Calculations on the etch step *Mg + *OH + HCl(g) + H2O(g) → *Mg-Cl + H2O(g) + H2O(g) (HCl turning OH into H2O, with H2O as the proton's relay) on hydroxylated MgO(111) with 13.1 μ-OH per nm² (simulation box with 0.91 nm² in-plane area) with transition-state theory on RPBE//r2SCAN+rVV10 (remark: not checked against measurements; a higher saddle may lie on the way; a lower path may exist; the products lie above the transition state; the saddle covers only a later part of the step; the saddle may be that of another motion) yield a decimal logarithm of the rate constant for barrier crossing from an intermediate, k in s⁻¹, 25 °C of 5.9, a decimal logarithm of the rate constant for barrier crossing from an intermediate, k in s⁻¹, 250 °C of 9.1 and a decimal logarithm of the rate constant for barrier crossing from an intermediate, k in s⁻¹, 600 °C of 10.8.
Calculations on a N interstitial in cubic Al₃GaP₄ (P-43m, no. 215) (ordered alloy) with DFT-r2SCAN (remark: this charge state isn't settled) yield a Bader charge of the N atom in charge state +1 of -2.22 e.
Calculations on CH3COOH(ads) on clean Nb(110) (molecular adsorbate, areal density 0.81 nm⁻²) with r2SCAN+rVV10 (remark: at best metastable, as a reacted form is lower in r2SCAN+rVV10) yield a shortest interfacial O-Nb bond, adsorbate O to substrate Nb of 2.19 angstrom, a shortest interfacial C-Nb bond, adsorbate C to substrate Nb of 2.26 angstrom, a largest change in C–O bond distance upon adsorption of 0.208 angstrom, a largest change in C–H bond distance upon adsorption of 0.008 angstrom and a largest Δd(C-C) on adsorption of 0.001 angstrom.
With DD-PBE0 on HSE06 geometries, we obtain for a Pd substitutional on Zr in m-zirconia (charge +1, spin 1/2, about C1 symmetry, nucleus: O with 3 Zr at 2.03 to 2.18 Å, 2.99 Å from the atom with the most spin) (remark: a lower, rearranged state exists) an isotropic ¹⁷O HFCC of -3.29 MHz, a ¹⁷O dipolar hyperfine coupling T (A∥ = a_iso + 2T) of -4.35 MHz, an e²qQ/h for ¹⁷O of -1.05 MHz and a spin-up minus spin-down electron count in the atom's Voronoi cell of 0.024 electrons.
Calculations on a lone iron adatom on monolayer MoSe₂ (not reacted with the substrate) with rev-vdW-DF2 (remark: the same calculation in r2SCAN+rVV10 missed its lab check) yield a binding energy relative to the free atom (positive = bound) of 1.85 eV.
With r2SCAN on r2SCAN+rVV10 geometries, we obtain for a free-standing Hf₀.₅Zr₀.₅O₂ slab (parent phase: monoclinic P21/c, orientation: (001), cation layers: 2) (layered Hf/Zr ordering, 2 adsorbed H₂O per face, 27 Å² surface cell) (remark: not checked against measurements) a relative energy ΔE taking the bulk m-phase (P21/c) and isolated H₂O at 0 K as zero of -74.2 meV per cation.
Calculations on gaseous CBr2I (name: dibromoiodomethyl radical) with G0W0@ωB97X-D3(BJ)//ωB97X-D3(BJ) (remark: not checked against measurements) yield a negative of the energy of occupied level 7 relative to vacuum, counted from the highest, degenerate levels grouped of 11.5 eV, a negative of the energy of occupied level 8 relative to vacuum, counted from the highest, degenerate levels grouped of 12.8 eV, a negative of the energy of occupied level 9 relative to vacuum, counted from the highest, degenerate levels grouped of 13.8 eV, a negative of the energy of occupied level 10 relative to vacuum, counted from the highest, degenerate levels grouped of 14.2 eV, a negative of the energy of occupied level 11 relative to vacuum, counted from the highest, degenerate levels grouped of 14.5 eV and a negative of the energy of occupied level 12 relative to vacuum, counted from the highest, degenerate levels grouped of 14.8 eV.
Calculations on As on Si's site next to Zr on Si's site in α-quartz SiO2 (P3221) (net spin 1 μB at charge 0 and 0 μB at charge -1) with DFT-HSE06 (remark: one charge is never the lowest (negative U); such energies were too low in their lab check) yield a classical (Franck-Condon) emission energy for radiative electron capture at charge 0 of 2.02 eV, an E_opt (vertical), electron photoionization to the conduction band from charge -1 of 5.87 eV, a vertical transition energy for radiative hole capture, initial charge state -1 of 1.95 eV and a vertical excitation energy from the VBM to the defect level, initial charge state 0 of 5.81 eV.
Calculations on a Pd interstitial in cubic strontium titanate (Pm-3m, no. 221) with DD-RSH-CAM (remark: this charge state isn't settled) yield a shortest Pd–O bond length, q = +4 of 1.93 angstrom, a shortest Pd–O bond length, q = +2 of 1.98 angstrom, a shortest Pd–O bond length, q = +1 of 2.13 angstrom and a shortest Pd–O bond length, q = 0 of 2.09 angstrom.
Calculations on the loss of one H atom from adsorbed Ir(CH₂CHCH₂)(CO)₃ to the Ir(111) surface, leaving Ir(CH₂CHCH)(CO)₃* and H*, at a NH precoverage of 5.6 per nm² (slab area 1.61 × 10⁻¹⁴ cm² per cell) with rev-vdW-DF2 (remark: this method missed its lab check on clean surfaces' barriers; a bond is so stretched that an adsorbate may be little more than its pieces; a ligand is bound by another atom than usual; the layer rearranges into a higher form than its reference, and a lower one may exist; an adsorbed state may be short-lived; the layer has a lower arrangement that the search missed; the barrier may be far too high, as the path may not begin at the reactant's lowest pose; the search may have missed a lower arrangement of the layer) yield a reaction barrier measured from the adsorbed reactant of 0.71 eV.
With HSE06 ΔSCF on r2SCAN geometries, we obtain for a Zn atom (neighbours O at 1.89, 1.92, 2.06 and 2.48 Å; nearest metal Ga at 2.90 Å; 3.07 Å from the defect) at an O vacancy (charge +2; the missing O was bonded to 1 Ga and 3 Zn; nearest metals Ga at 2.2 Å, Zn at 2.7 Å, Zn at 2.8 Å, Zn at 2.8 Å and Zn at 3.1 Å) in amorphous gallium zinc oxide with an atomic Ga:Zn ratio of 1:1 (remark: not checked against measurements; a learned potential made the glass; includes a lasting rearrangement of the glass; without the cell's charged background, about 0.2 eV higher per unit of positive charge) a Zn 2p XPS binding energy shift vs. the mean over Zn atoms in the defect-free film of 0.68 eV.
Calculations on the reaction Ru(acac)2(CO)2* → Ru(CH3C(O)CHC(CH2)O)(acac)(CO)2* + H* on Ru(10-15) precovered with 1.2 acac per nm² (1.69 nm² cell, acac: acetylacetonate) with rev-vdW-DF2 (remark: this method missed its lab check on clean surfaces' barriers) yield a reaction barrier measured from the adsorbed reactant of 0.18 eV.
With DD-PBE0 on HSE06 geometries, we obtain for the W–Ca complex (W_Hf–Ca_Hf) in monoclinic hafnium oxide (P2₁/c, no. 14) (charge -2, spin 1, about C1 symmetry, nucleus: Hf with 7 O at 2.05 to 2.23 Å, 3.41 Å from the atom with the most spin) a spin-up minus spin-down electron count in the atom's Voronoi cell of 0.003 electrons.
Calculations on one impact of a neutral 5 eV Cl atom on Si(100)-(2×1):Br with one Br per dimer Si atom (normal incidence, aim point 0.1 Å from the highest-lying Si, line–atom distances 0.77 Å (Br, 2.1 Å above top) and 0.10 Å (Si, at top), 0 K slab, at the peak of the force on the projectile) with DFT-r2SCAN (remark: not checked against measurements; one trajectory, not a mean) yield a PE vs. resting slab + distant projectile of 2.95 eV.
With DFT-r2SCAN, we obtain for Sn diffusion via vacancies in trigonal Al₃Ni₂ (P-3m1, no. 164) (starting pair Sn_Ni–V_Ni, lowest pair with Sn at Al's site, elemental or spontaneous-vacancy rich limits, no competing compounds) (remark: this method missed its lab check; an upper bound; diffusion in real samples may be far faster) a Ni-rich activation energy for diffusion via equilibrium vacancies of 3.61 eV and an Al-rich activation energy for diffusion via equilibrium vacancies of 2.01 eV.
With DFT-HSE06, we obtain for interstitial C next to interstitial C in 4H-SiC (P63mc) (net spin 0 μB at charge +2 and 1 μB at charge +1) a (2+/1+) charge transition level above the VBM of 0.33 eV and a (2+/1+) charge transition level below the CBM of 2.81 eV.
With r2SCAN with HSE06 band edges, we obtain for Ir on Ba's site in rhombohedral BaTiO3 (R3m) (in the growth that favours it most, with chemical potentials relative to the elements of 0 eV for Ir and -5.47 eV for Ba) (remark: not checked against measurements) a defect formation energy at the valence band maximum (q = -1) of 6.33 eV and a defect formation energy with EF halfway between the VBM and CBM of 2.85 eV.
Calculations on the reaction N2H4* → NH2NH* + H* on Mo(321) precovered with 6.3 I per nm² (1.11 nm² cell) with RPBE//rev-vdW-DF2 (remark: the barrier may be too high, as the path starts above the reactants' lowest state; any barrier to entering the layer is left out) yield an Ea,app (from the gas-phase reactant) of 0.36 eV.
With LAK ΔSCF on r2SCAN geometries, we obtain for a Ga atom (with a share of the trapped electrons; neighbours O at 1.84, 1.86 and 1.89 Å; nearest metal Ga at 2.83 Å; 1.71 Å from the defect) at an O vacancy (charge 0; the missing O was bonded to 2 Ga and 1 Zn; nearest metals Zn at 1.6 Å, Ga at 1.7 Å, Ga at 1.7 Å, Ga at 3.2 Å and Ga at 3.7 Å) in amorphous gallium zinc oxide with an atomic Ga:Zn ratio of 5:1 (remark: not checked against measurements; a learned potential made the glass) a Ga 2p XPS binding energy shift vs. the mean over Ga atoms in the defect-free film of -0.08 eV.
Calculations on the reaction WOCl4(g) + 2 Zn(C2H5)2(g) → W(s) + 2 ZnCl2(g) + 3/2 C2H4(g) + 2 C2H6(g) + CO(g) + H2(g) with ωB97M(2) with measured sublimation enthalpies (remark: the same calculation in ωB97M-V missed its lab check) yield a ΔrH(298 K) of -1.06 eV.
Calculations on Mn migration by the vacancy mechanism in V2N (P-31m) (on V's site, paired with a vacancy of V) with optB86b-vdW on r2SCAN geometries yield a μ(Mn) in the lowest-energy state of 1.39 Bohr magnetons.
With G0W0@ωB97X-D3(BJ)//ωB97X-D3(BJ), we obtain for gaseous Ge(CF3) (name: (trifluoromethyl)germanium) (remark: not checked against measurements) a negative of the energy of occupied level 7 relative to vacuum, counted from the highest, degenerate levels grouped of 16.1 eV, a negative of the energy of occupied level 8 relative to vacuum, counted from the highest, degenerate levels grouped of 16.5 eV, a negative of the energy of occupied level 9 relative to vacuum, counted from the highest, degenerate levels grouped of 16.5 eV, a negative of the energy of occupied level 10 relative to vacuum, counted from the highest, degenerate levels grouped of 19.6 eV, a negative of the energy of occupied level 11 relative to vacuum, counted from the highest, degenerate levels grouped of 19.6 eV and a negative of the energy of occupied level 12 relative to vacuum, counted from the highest, degenerate levels grouped of 19.8 eV.
Calculations on the dissociation of adsorbed Rh(cod)(Cp) into adsorbed Rh(cyclo[CCHCHCHCH])(cod) and adsorbed H on Rh(100) (cod: 1,5-cyclooctadiene) with rev-vdW-DF2 (remark: this method missed its lab check) yield a reaction barrier measured from the adsorbed reactant of 0.73 eV and an Ea,app (from the gas-phase reactant) of -1.25 eV.
Calculations on a Si dangling bond (backed by three Si) with added O near the interface of HfO2 on Si(001) (0.7 Å into the Si from interface 2, the lower (001) face of Si against HfO2) with DFT-HSE06 (remark: one site in one model; the site was built around H, so may be tight; a lower structure may be missing; the passivant also bonds to other atoms; not checked against measurements) yield a binding energy with respect to atomic O (positive = exothermic binding), q = -1 → -1 of 7.36 eV, a binding energy relative to an isolated O atom with the Fermi level at the Si valence band maximum (positive = bound) of 7.31 eV, a binding energy referenced to a single O atom in vacuum (Fermi level midway between the Si VBM and CBM, positive for exothermic binding) of 7.36 eV and an energy required to remove O as a free atom with EF at the bottom of the Si conduction band of 7.36 eV.
With DD-r2SCAN, we obtain for a Ni substitutional on B in c-boron nitride (overall spin moment 2 μB when the defect charge is +1, 3 μB when it is 0) (remark: such values missed their lab check) a reorganisation energy λ for q = +1, starting at the q = 0 equilibrium geometry of 0.32 eV, an electron–phonon coupling strength (Huang–Rhys factor) in charge state +1, from the geometry of charge state 0 of 3.0, an accepting-mode phonon energy ħΩ for charge state +1, along the +1/0 configuration coordinate of 83 meV, a reorganisation energy λ for q = 0, starting at the q = +1 equilibrium geometry of 0.37 eV, an electron–phonon coupling strength (Huang–Rhys factor) in charge state 0, from the geometry of charge state +1 of 3.3 and an accepting-mode phonon energy ħΩ for charge state 0, along the +1/0 configuration coordinate of 92 meV.
With harmonic transition-state theory on RPBE//rev-vdW-DF2, we obtain for the reaction Co(EtCp)* → Co(cyclo[C(CHCH3)CHCHCHCH])* + H* on Co/Si-terminated CoSi2(110) a log10(k1/s⁻¹), forward step, T = 200 °C of 1.8, a log10(k1/s⁻¹), forward step, T = 300 °C of 3.7 and a log10(k1/s⁻¹), forward step, T = 400 °C of 5.0.
Calculations on an O atom (bonded to 1 In, 1 Ga and 2 Zn; 2.36 Å from the defect) at an O vacancy holding one H (charge -1; as H on metal; the missing O was bonded to 2 Ga and 1 Zn; nearest metals Ga at 1.6 Å, Zn at 1.7 Å, Ga at 1.9 Å, Ga at 2.9 Å and Zn at 3.4 Å) in amorphous InGaZnO_x (In/Ga/Zn molar ratio 1/3/2) with LAK on r2SCAN geometries (remark: such values missed their lab check; a learned potential made the glass; it may ionize in a larger cell; metals trap two of the electrons, and in HSE06 such forms are almost never as stable as charge +1) yield a ¹⁷O quadrupole coupling constant (C_Q) of -2.70 MHz.
With PBEsol on HSE06 geometries, we obtain for Li on Ga's site in beta-Ga2O3 (C2/m) (charge -1, spin 1/2, on the Ga site with 4 O at a mean 1.84 Å, about Cs symmetry, nucleus: Ga with 6 O at 1.84 to 2.13 Å, 4.3 Å from the atom with the most spin, mean of 2 alike) an e²qQ/h for ⁶⁹Ga of -23.7 MHz and a spin-up minus spin-down electron count in the atom's Voronoi cell of 0.000 electrons.
With LAK on r2SCAN geometries, we obtain for a Zn atom (bonded to 4 O; 2.92 Å from the defect) at an O vacancy (charge +2; the missing O was bonded to 2 In and 2 Zn; nearest metals Zn at 2.3 Å, Zn at 2.4 Å, In at 2.4 Å, In at 2.7 Å and Zn at 2.9 Å) in amorphous indium zinc oxide with an atomic In:Zn ratio of 1:5 (remark: such values missed their lab check; a learned potential made the glass) a ⁶⁷Zn quadrupolar coupling constant C_Q of -15.7 MHz.
With PBEsol ΔSCF on r2SCAN+rVV10 geometries, we obtain for an N atom (bonded to 2 C and Sb) of intact adsorbed Sb(NMe2)3 on uncovered (111) face of copper (at a coverage of 1.14/nm²) (remark: not checked against measurements) a core-level N 1s binding-energy shift (relative to N bonded to 2 C and Sb in gaseous Sb(NMe2)3, after adding the adsorbate-free surface's work function) of -0.89 eV.
Calculations on a bilayer of GaSe-type GaInTe2 (Te-In-Ga-Te from the bottom) on GaSe-type GaInTe2 (Te-Ga-In-Te from the bottom) sliding from AbbA BccB to AbbA CaaC stacking (site order: bottom to top, uppercase = anion) with r2SCAN+rVV10 (remark: this method missed its lab check) yield a shear domain wall width (Frenkel-Kontorova model) of 3.95 nm.
Calculations on the band of the Al-O stretch of OH bonded to two Al (3 modes per cell) at the reacting site after the step O-H* + HfI4 → O-HfI3* + HI on hydroxylated α-Al2O3(0001), with 15.3 bridging OH per nm² (1.4 nm² cell) with r2SCAN+rVV10 (remark: such values missed their lab check in r2SCAN+rVV10; the product may have lower forms; less sure, as it couples to atoms that were held) yield an intensity-weighted mean harmonic frequency of 689 cm-1 and a harmonic wavenumber ν̃ of the deuterated analogue (D instead of H) of 661 cm-1.